Calculated properties

the reaction AlI2* + CoCl2* → AlClI2* + CoCl* on Al/Co-terminated CoAl(110) by harmonic transition-state theory on optB88-vdW//rev-vdW-DF2 (remark: the same calculation in rev-vdW-DF2 missed its lab check on barriers; an adsorbate has partly split; the program warned about an electronic state; close to its periodic image, so may depend on the cell's size; only an estimate, as no saddle converged; further bonds break past the saddle) => log10 of the site-normalized backward rate constant in s⁻¹ at unit coverages, 300 °C 6.3
the reaction Ru(tmm)(CO)3* + O* → Ru(CH2C(CH)CH2)(CO)3* + OH* on Ru(0001), tmm: trimethylenemethane by harmonic transition-state theory on rev-vdW-DF2 (remark: this method missed its lab check on barriers; a ligand is bound by another atom than usual) => log10 of the site-normalized backward rate constant in s⁻¹ at unit coverages, 300 °C -1.4
surface reaction MoF6(ads) + BH2(ads) → MoF5(ads) + BH2F(ads) on Mo(321) by harmonic transition-state theory on RPBE//rev-vdW-DF2 (remark: a lower path, on which other bonds change too, may exist; only an estimate, as no saddle converged; a reactant or product has no intact minimum) => log10 of the site-normalized backward rate constant in s⁻¹ at unit coverages, 300 °C -7.7
reaction acac* → CH3CCHC(CH3)O* + O* on Al-terminated θ-CuAl2(001), acac: acetylacetonate by harmonic transition-state theory on optB88-vdW//rev-vdW-DF2 (remark: the same calculation in rev-vdW-DF2 missed its lab check on barriers) => log10 of the site-normalized backward rate constant in s⁻¹ at unit coverages, 300 °C 0.4
surface reaction CpH_ads → Cp_ads + H_ads on Al3Ta(110) with Al termination by harmonic transition-state theory on optB88-vdW//rev-vdW-DF2 (remark: the same calculation in rev-vdW-DF2 missed its lab check on barriers; a lower minimum than the products' lies just after the saddle) => log10 of the site-normalized backward rate constant in s⁻¹ at unit coverages, 300 °C 6.1
HCOOH(a) → HCO(a) + OH(a) on Rh(111) precovered with 3.0 × 10¹⁴ CH2CHCH2/cm², 1.01 nm² cell by harmonic transition-state theory on RPBE//rev-vdW-DF2 => log10 of the site-normalized backward rate constant in s⁻¹ at unit coverages, 300 °C 10.0
surface reaction IrF6(ads) + BH2(ads) → IrF5(ads) + BH2F(ads) on Ir(211) by harmonic transition-state theory on rev-vdW-DF2 (remark: this method missed its lab check on barriers; a bond is so stretched that an adsorbate may be little more than its pieces; DFT didn't follow the whole path; further bonds break past the saddle) => log10 of the site-normalized backward rate constant in s⁻¹ at unit coverages, 300 °C -4.1
the reaction MoO2(NH)Cl* → MoO2Cl* + NH* on Mo/N-terminated β-Mo2N(001) by harmonic transition-state theory on RPBE//rev-vdW-DF2 => log10 of the site-normalized backward rate constant in s⁻¹ at unit coverages, 300 °C 4.9
elementary step SiH2CH3* + * → SiHCH3* + H* on TaSi2(10-12) with Si termination by harmonic transition-state theory on optB88-vdW//rev-vdW-DF2 (remark: the same calculation in rev-vdW-DF2 missed its lab check on barriers; the surface itself rearranges; further bonds break past the saddle) => log10 of the site-normalized backward rate constant in s⁻¹ at unit coverages, 300 °C 8.8
CH2CH2I* → CH2CHI* + H* on Cu(111) by harmonic transition-state theory on rev-vdW-DF2 (remark: this method missed its lab check on barriers; only an estimate, as no saddle converged; a reactant or product has no intact minimum) => log10 of the site-normalized backward rate constant in s⁻¹ at unit coverages, 300 °C 6.6
the reaction Ni(iPr-amd)2* → Ni(CH3CH(CH2)NC(CH3)NCH(CH3)CH3)(iPr-amd)* + H* on Al/Ni-terminated NiAl(110), iPr-amd: N,N'-diisopropylacetamidinate by harmonic transition-state theory on RPBE//rev-vdW-DF2 => log10 of the site-normalized backward rate constant in s⁻¹ at unit coverages, 300 °C 1.2, log10 γ at 300 °C, γ = reaction probability per gas-surface collision -27.5
Si3H8* -> SiH3SiHSiH3* + H* on RhSi(011) with the MnP structure, Si-terminated, in the b < a < c setting by harmonic transition-state theory on RPBE//rev-vdW-DF2 (remark: an adsorbate has partly split; it probably has a faster way to split) => log10 of the site-normalized backward rate constant in s⁻¹ at unit coverages, 300 °C 0.9
the reaction Ti(N(CH3)2)2* + H* → Ti(N(CH3)2)* + HN(CH3)2* on Si-terminated TiSi(210) (axes b < c < a) by harmonic transition-state theory on optB88-vdW//rev-vdW-DF2 (remark: the same calculation in rev-vdW-DF2 missed its lab check on barriers; only an estimate, as no saddle converged) => log10 of the site-normalized backward rate constant in s⁻¹ at unit coverages, 300 °C 6.6
elementary step SiBrCl3* + * → SiCl3* + Br* on Mo3Si(110) with Si termination by harmonic transition-state theory on RPBE//rev-vdW-DF2 (remark: DFT didn't follow the whole path) => log10 of the site-normalized backward rate constant in s⁻¹ at unit coverages, 300 °C -0.6, log10 γ at 300 °C, γ = reaction probability per gas-surface collision -11.4
ZnCl2* → ZnCl* + Cl* on W(110) by harmonic transition-state theory on r2SCAN+rVV10//rev-vdW-DF2 (remark: the same calculation in rev-vdW-DF2 missed its lab check on barriers; no saddle was found on the path; a reactant or product has no intact minimum) => log10 of the site-normalized backward rate constant in s⁻¹ at unit coverages, 300 °C 6.1
PO(a) → O(a) + P(a) dissociation step on the Si-terminated NbSi2(10-12) facet by harmonic transition-state theory on RPBE//rev-vdW-DF2 (remark: the surface itself rearranges) => log10 of the site-normalized backward rate constant in s⁻¹ at unit coverages, 300 °C -1.8
reaction CH2NH* → CH2* + NH* on Si-terminated PtSi(011) (axes b < a < c) by harmonic transition-state theory on rev-vdW-DF2 (remark: this method missed its lab check on barriers; the surface itself rearranges) => log10 of the site-normalized backward rate constant in s⁻¹ at unit coverages, 300 °C 6.0
bond cleavage in Si2H6* giving SiH3SiH2* + H* on Si-terminated C54-TiSi2(111) after preadsorption of 8.8 Br atoms nm⁻², 1.36 nm² cell by harmonic transition-state theory on RPBE//rev-vdW-DF2 (remark: the surface itself rearranges; the layer rearranges into a higher form than its reference, and a lower one may exist; an adsorbed state may be short-lived; the layer has a lower arrangement that the search missed; the search may have missed a lower arrangement of the layer; may include a further rebuilding of the surface; the layer is metastable) => log10 of the site-normalized backward rate constant in s⁻¹ at unit coverages, 300 °C 6.5
reaction CH2C* → CH2* + C* on Si-terminated HfSi(210) (axes b < c < a) by harmonic transition-state theory on optB88-vdW//rev-vdW-DF2 (remark: the same calculation in rev-vdW-DF2 missed its lab check on barriers; the surface itself rearranges) => log10 of the site-normalized backward rate constant in s⁻¹ at unit coverages, 300 °C 1.5
elementary step SiHCl3* + * → SiCl3* + H* on NiSi2(111) with Si termination by harmonic transition-state theory on RPBE//rev-vdW-DF2 => log10 of the site-normalized backward rate constant in s⁻¹ at unit coverages, 300 °C 1.9, log10 γ at 300 °C, γ = reaction probability per gas-surface collision -11.5
SiO* → O* + Si* on Si-terminated tetragonal MoSi2(112) by harmonic transition-state theory on RPBE//rev-vdW-DF2 => log10 of the site-normalized backward rate constant in s⁻¹ at unit coverages, 300 °C 6.0, log10 γ at 300 °C, γ = reaction probability per gas-surface collision 0.0
reaction cyclo[CCHCHCHCH]* → CHCHCHCHC* on Ni/Si-terminated NiSi(010) (axes b < a < c) by harmonic transition-state theory on RPBE//rev-vdW-DF2 (remark: the surface itself rearranges) => log10 kr (s⁻¹) for the reverse reaction at 300 °C -2.2
surface decomposition of WO(OH)* to WO2* + H* on the Si termination of tetragonal-phase WSi2(112) by harmonic transition-state theory on r2SCAN+rVV10//rev-vdW-DF2 (remark: the same calculation in rev-vdW-DF2 missed its lab check on barriers; the surface itself rearranges) => log10 of the site-normalized backward rate constant in s⁻¹ at unit coverages, 300 °C -1.6
dissociation of adsorbed AlFI3 into adsorbed AlFI2 and I on the Al/Rh-terminated RhAl(110) surface by harmonic transition-state theory on rev-vdW-DF2 (remark: this method missed its lab check on barriers; a bond is so stretched that an adsorbate may be little more than its pieces; the barrier may be too low, as DFT didn't follow the whole path) => log10 of the site-normalized backward rate constant in s⁻¹ at unit coverages, 300 °C 6.0
elementary step SiCl3I* + * → SiCl3* + I* on CoSi2(111) with Si termination by harmonic transition-state theory on RPBE//rev-vdW-DF2 => log10 of the site-normalized backward rate constant in s⁻¹ at unit coverages, 300 °C -1.6, log10 γ at 300 °C, γ = reaction probability per gas-surface collision -13.2
SiCl3N(C(CH3)(NCH3))(CH3)* → Me-amd* + SiCl3* on the Co/Si-terminated CoSi(100) surface, Me-amd: N,N'-dimethylacetamidinate by harmonic transition-state theory on optB88-vdW//rev-vdW-DF2 (remark: the same calculation in rev-vdW-DF2 missed its lab check on barriers; DFT didn't follow the whole path) => log10 of the site-normalized backward rate constant in s⁻¹ at unit coverages, 300 °C -4.6, log10 γ at 300 °C, γ = reaction probability per gas-surface collision 0.0
elementary step SiBr2Cl2* + * → SiBrCl2* + Br* on Mo5Si3(110) with Si termination by harmonic transition-state theory on RPBE//rev-vdW-DF2 (remark: DFT didn't follow the whole path) => log10 of the site-normalized backward rate constant in s⁻¹ at unit coverages, 300 °C -2.8, log10 γ at 300 °C, γ = reaction probability per gas-surface collision -12.9
dissociation of adsorbed Ti(NH3)Br4 into adsorbed Ti(NH3)Br3 and Br on the N/Ti-terminated TiN(100) surface by harmonic transition-state theory on optB88-vdW//rev-vdW-DF2 (remark: the same calculation in rev-vdW-DF2 missed its lab check on barriers; a lower minimum than the products' lies just after the saddle) => log10 of the site-normalized backward rate constant in s⁻¹ at unit coverages, 300 °C 10.2